Calculated properties

Q: What does r2SCAN give for monoclinic NbHfSi2CGe3 (Cm, No. 8)?
A: The mean distance from the Nb site to its 2 nearest neighbours is 2.180 Å.